Simulation summary

compound  space group  case  functional  remark  ²⁷Al isotropic hyperfine coupling constant [MHz]  ²⁷Al dipolar hyperfine coupling b (A∥ = a_iso + 2b) [MHz]
wurtzite AlN  P63mc  As on Al's site, charge +1, spin 1/2, about Cs symmetry, nucleus: Al with 4 N at 1.88 to 1.90 Å, 8.01 Å from the atom with the most spin, mean of 2 alike  PBEsol on HSE06 geometries  this charge is never the stable one; rough, as it's sensitive to the k-mesh; the isotropic part lacks core polarization  7.97  0.31